[r2SCAN+U] Cu2HfO5 (P2_1, no. 4): magnetic moment = 0.00 μB/atom
[r2SCAN] Zn2Co3AlS8 (P-43m): magnetic moment = 0.00 μB/atom
[r2SCAN] CsTe2Ti (R-3m, no. 166): magnetic moment = 0.00 μB/atom
[r2SCAN] FeGe4Mn2MoSm2 (P-4m2, no. 115) (remark: 4f moments left out): magnetic moment = 0.39 μB/atom
[r2SCAN+U] Cr2Ho2O7 (P1, no. 1) (remark: 4f moments left out): magnetic moment = 0.36 μB/atom
[HSE06] BiPuO4 (R-3m): magnetic moment = 0.50 μB/atom
[r2SCAN] PbHf2O2 (I4/mmm): magnetic moment = 0.00 μB/atom
[PBEsol] NiNbN2 (R-3m): magnetic moment = 0.23 μB/atom
[r2SCAN+rVV10] CN4Ni2Zr (P2_1/c, no. 14): magnetic moment = 0.00 μB/atom
[r2SCAN] Ca3Sb4Y2 (Cc, no. 9): magnetic moment = 0.00 μB/atom
[r2SCAN+U] FFeO (P6_3/mmc, no. 194): magnetic moment = 0.00 μB/atom
[r2SCAN+U] Ni3InIO8 (R-3m): magnetic moment = 0.00 μB/atom
[r2SCAN+U] CuNi4O5 (I4/m, no. 87): magnetic moment = 0.00 μB/atom
[r2SCAN] Sc2B (P-6m2) (remark: the magnetic order is undecided): magnetic moment = 0.33 μB/atom
[r2SCAN] CrFeGe (P4/mmm, no. 123): magnetic moment = 0.04 μB/atom
[r2SCAN] As4BaFeKRu3 (Pmm2, no. 25): magnetic moment = 0.00 μB/atom
[r2SCAN] B2Mo2O9 (C2, no. 5): magnetic moment = 0.00 μB/atom
[r2SCAN+rVV10] Bi4Pd3Rh2 (I4/mmm, no. 139): magnetic moment = 0.00 μB/atom
[r2SCAN+rVV10] BiCsSe2 (R-3m, no. 166): magnetic moment = 0.00 μB/atom
[r2SCAN+rVV10] HfInTe5Y (P-1, no. 2): magnetic moment = 0.00 μB/atom
[r2SCAN] InNZn2 (Pmm2, no. 25): magnetic moment = 0.00 μB/atom
[r2SCAN] SnSr2 (Pnma, no. 62): magnetic moment = 0.00 μB/atom
[r2SCANh] Hf2N2S (P-3m1): magnetic moment = 0.00 μB/atom
[r2SCAN] Ga5Ge3 (P-43m, no. 215): magnetic moment = 0.00 μB/atom
[r2SCAN+rVV10] C5Cu (R-3m, no. 166): magnetic moment = 0.00 μB/atom
[r2SCAN] IrLaO5Y (P2_1, no. 4) (remark: the magnetic order is undecided): magnetic moment = 0.12 μB/atom
[r2SCAN] Pd8Si (Pbcm, no. 57): magnetic moment = 0.00 μB/atom
[r2SCANh] HgNi3O4 (P-3m1): magnetic moment = 0.00 μB/atom
[r2SCAN] BaBiF7Sn (P4/nmm, no. 129): magnetic moment = 0.00 μB/atom
[r2SCAN+rVV10] AsFe5N4 (P-3m1, no. 164): magnetic moment = 0.00 μB/atom
[r2SCAN] MgMn2B4 (Immm): magnetic moment = 0.00 μB/atom
[r2SCAN+rVV10] rock-salt LaAs (Fm-3m): magnetic moment = 0.00 μB/atom